Simulation summary

PrCrGe3 [P63/mmc] | DFT (PBE) (remark: 4f moments left out) | net magnetic moment μ: 0.3 μB per atom
Tb3AuO6 [P-1] | r2SCAN meta-GGA (remark: 4f moments left out) | net magnetic moment μ: 0.0 μB per atom